Relaxed structures from a DFT study of Ta at the Σ3 (112)[1-10] symmetric tilt grain boundary in fcc Rh

They can include metastable forms and reference structures, such as a clean host or a free molecule. Learned potentials proposed many of the starting structures, and made any amorphous part.

A bicrystal and its third vector (Rh127Ta), relaxed in r2SCAN:
128
Lattice="5.3749 6.5829 0.0048 -5.3749 6.5829 0.0048 0 0.0183 25.2615" pbc="T T T"
Rh 0.67 1.585 0.537
Rh -2.015 8.167 0.535
Rh 0.67 8.167 0.535
Rh 3.36 8.168 0.537
Rh -3.363 6.038 1.341
Rh -0.673 6.04 1.343
Rh 2.018 6.038 1.345
Rh 4.702 6.037 1.343
Rh -2.018 3.816 1.968
Rh 0.672 3.816 1.973
Rh -2.016 10.397 1.966
Rh 0.671 10.397 1.966
Rh -0.673 1.652 2.818
Rh -3.359 8.225 2.821
Rh -0.673 8.235 2.822
Rh 2.013 8.225 2.816
Rh -4.703 6.026 3.645
Rh -2.017 6.03 3.638
Rh 0.671 6.03 3.643
Rh 3.357 6.026 3.645
Rh -0.673 3.838 4.341
Rh 2.001 3.835 4.308
Rh -0.673 10.423 4.34
Rh 2.028 10.418 4.308
Rh 0.676 1.65 5.158
Rh -2.013 8.234 5.152
Rh 0.668 8.234 5.152
Rh 3.354 8.233 5.157
Rh -0.673 6.011 5.937
Rh -3.358 6.044 5.957
Rh 2.012 6.044 5.962
Rh 4.702 6.031 5.955
Rh -2.02 3.834 6.67
Rh 0.674 3.834 6.675
Rh -2.013 10.423 6.678
Rh 0.667 10.423 6.678
Rh -0.673 1.642 7.475
Rh -3.344 8.249 7.473
Rh -0.673 8.231 7.483
Rh 1.999 8.249 7.469
Rh -4.705 6.037 8.294
Rh -2.019 6.032 8.283
Rh 0.674 6.032 8.288
Rh 3.359 6.037 8.294
Rh -0.673 3.842 8.99
Rh 2.013 3.843 8.997
Ta -0.673 10.436 9.017
Rh 2.016 10.426 8.997
Rh 0.671 1.638 9.817
Rh -2.017 8.215 9.811
Rh 0.671 8.215 9.811
Rh 3.359 8.221 9.817
Rh -0.673 6.036 10.634
Rh -3.38 6.022 10.656
Rh 2.035 6.022 10.66
Rh 4.702 6.054 10.663
Rh -2.019 3.828 11.303
Rh 0.674 3.828 11.307
Rh -2.009 10.386 11.323
Rh 0.664 10.386 11.323
Rh -0.673 1.724 12.111
Rh -3.371 8.263 12.101
Rh -0.673 8.261 12.091
Rh 2.026 8.263 12.096
Rh -0.673 5.037 13.162
Rh -3.353 5.051 13.171
Rh 2.007 5.051 13.176
Rh -0.673 11.618 13.178
Rh -4.709 7.162 14.011
Rh -2.017 7.164 14.003
Rh 0.672 7.164 14.003
Rh 3.364 7.162 14.007
Rh -0.673 2.807 14.605
Rh 2.015 2.805 14.603
Rh -0.673 9.383 14.601
Rh 2.015 9.388 14.603
Rh -2.016 4.973 15.451
Rh 0.671 4.973 15.456
Rh 3.357 4.969 15.452
Rh 0.673 11.552 15.457
Rh -3.361 7.177 16.299
Rh -0.673 7.175 16.294
Rh 2.015 7.177 16.294
Rh 4.702 7.174 16.296
Rh -2.016 2.784 16.97
Rh 0.671 2.784 16.975
Rh -2.016 9.365 16.975
Rh 0.671 9.365 16.975
Rh -3.359 4.968 17.787
Rh -0.673 4.969 17.787
Rh 2.014 4.968 17.791
Rh -0.673 11.551 17.791
Rh -4.704 7.161 18.606
Rh -2.017 7.161 18.602
Rh 0.672 7.161 18.602
Rh 3.359 7.161 18.602
Rh -0.673 2.784 19.301
Rh 2.015 2.782 19.306
Rh -0.673 9.365 19.305
Rh 2.015 9.365 19.306
Rh -2.017 4.975 20.11
Rh 0.671 4.975 20.115
Rh 3.359 4.975 20.108
Rh 0.671 11.558 20.113
Rh -3.36 7.161 20.935
Rh -0.673 7.161 20.929
Rh 2.015 7.161 20.931
Rh 4.702 7.161 20.929
Rh -2.016 2.769 21.612
Rh 0.671 2.769 21.617
Rh -2.016 9.352 21.617
Rh 0.671 9.352 21.617
Rh -3.36 4.971 22.444
Rh -0.673 4.971 22.444
Rh 2.014 4.971 22.448
Rh -0.673 11.554 22.446
Rh -4.704 7.141 23.298
Rh -2.016 7.14 23.292
Rh 0.671 7.14 23.292
Rh 3.358 7.141 23.294
Rh -0.673 2.78 23.91
Rh 2.015 2.779 23.915
Rh -0.673 9.364 23.914
Rh 2.014 9.362 23.915
Rh -2.016 4.909 24.725
Rh 0.67 4.909 24.73
Rh 3.36 4.909 24.723
Rh 0.67 11.492 24.728

A bicrystal and its third vector (Rh63Ta), relaxed in r2SCAN:
64
Lattice="5.3749 0 -0.0001 2.6874 6.5829 0.0088 -0.0006 0.0338 25.2798" pbc="T T T"
Rh 0.672 1.586 0.531
Rh 3.36 1.586 0.531
Rh 4.704 6.045 1.34
Rh 7.391 6.039 1.336
Rh 3.359 3.818 1.962
Rh 6.048 3.818 1.962
Rh 4.704 1.647 2.809
Rh 2.016 1.654 2.819
Rh 3.358 6.032 3.64
Rh 6.049 6.032 3.64
Rh 2.016 3.842 4.343
Rh 4.703 3.841 4.281
Rh 3.364 1.657 5.155
Rh 6.043 1.657 5.155
Rh 4.703 6.015 5.937
Rh 7.391 6.044 5.958
Rh 3.361 3.845 6.679
Rh 6.046 3.845 6.679
Rh 4.703 1.641 7.478
Rh 2.016 1.696 7.47
Rh 3.361 6.031 8.293
Rh 6.045 6.031 8.293
Rh 4.703 3.835 9.011
Ta 2.016 3.852 9.024
Rh 0.673 1.627 9.82
Rh 3.358 1.627 9.82
Rh 4.704 6.028 10.645
Rh 7.391 6.003 10.675
Rh 3.357 3.797 11.347
Rh 6.049 3.798 11.347
Rh 2.015 1.676 12.104
Rh 4.703 1.684 12.114
Rh 4.703 5.108 13.179
Rh 7.39 5.073 13.186
Rh 0.669 0.615 14.034
Rh 3.362 0.615 14.034
Rh 2.015 2.84 14.616
Rh 4.703 2.843 14.606
Rh 3.36 5.005 15.468
Rh 6.046 5.005 15.467
Rh 2.016 0.625 16.315
Rh 4.703 0.628 16.313
Rh 3.359 2.819 16.986
Rh 6.047 2.819 16.986
Rh 4.703 5.002 17.803
Rh 7.39 5.004 17.803
Rh 0.671 0.612 18.62
Rh 3.359 0.612 18.62
Rh 2.015 2.815 19.316
Rh 4.703 2.816 19.317
Rh 3.359 5.007 20.127
Rh 6.047 5.007 20.127
Rh 2.015 0.611 20.945
Rh 4.703 0.61 20.947
Rh 3.359 2.802 21.629
Rh 6.047 2.802 21.629
Rh 4.703 5.001 22.461
Rh 7.39 5.002 22.463
Rh 0.672 0.588 23.307
Rh 3.358 0.588 23.307
Rh 2.015 2.811 23.927
Rh 4.703 2.81 23.926
Rh 3.36 4.939 24.742
Rh 6.045 4.939 24.742
